First-principles data

At the DFT-r2SCAN level, Sn3Cu8Ni in Cmcm shows a magnetic moment per atom of 0.00 μB/atom.
According to r2SCAN+rVV10, Ga2CuRh in Cmme has a shear elastic modulus of 84 GPa and a Young's modulus of 217 GPa.
At the DFT-r2SCAN level, Al9Ru16Ta7 in Fm-3m shows a bulk modulus K of 254 GPa.
According to DFT-r2SCAN, Ga3Fe9Ti4 in Pm-3m has a bulk modulus K of 134 GPa.